DFT results

formula	symmetry	system	functional	remark	result	expt.
monoclinic InGaO3	C2/m	-	DFT (PBEsol)	-	calculated minimum direct energy gap 1.667 eV	band gap 3.3 eV (β-Ga2O3 type, approximate)
wurtzite zinc(II) oxide	-	-	DFT (PBEsol)	doubtful: it includes the strain energy of another functional's geometry	E$_{form}$ -1.45 eV per atom	formation enthalpy -350.5 kJ/mol (hexagonal, 298 K)
GaYO$_3$	No. 167	-	revPBE	-	CBM effective mass 0.49 m₀	-
FeB-type hafnium monosilicide	-	(001) facet, 10.5 Å slab	revPBE	-	density of electronic states g(E) within roughly 0.2 eV on either side of the Fermi level 0.611 states/eV per atom	-